Computed values

crystal & symmetry & case & method & result \\
\hline
fluorite-type NiSi$_{2}$ & - & biaxially strained by +2% in the (001) plane, cell otherwise fixed & DFT-HSE06 & average DOS within approximately ±0.2 eV of the Fermi level 0.240 states/eV per atom; mean Fermi speed 7.928 10⁵ m/s; strain energy E$_{s}$ 10.71 meV/atom; ⟨σ$_{∥}$⟩ (tension positive) 6.452 GPa \\
MnCoSi4 & P4/mmm & on the lattice of MnOsSi4 & rSCAN & average DOS within approximately ±0.2 eV of the Fermi level 0.618 states/eV per atom \\